Formula, Symmetry, Theory, Result
Ho2MgGe2, P4/mbm, r2SCAN, D_calc 7.59 g/cc; E_hull (compound itself excluded from the hull) -26 meV atom⁻¹; DOS at E_F 0.24 per eV per atom
NaCd4As3, P4/mmm, r2SCAN, D_calc 5.66 g/cc; cohesive energy E_c 1.97 eV per atom; DOS at E_F 0.002 per eV per atom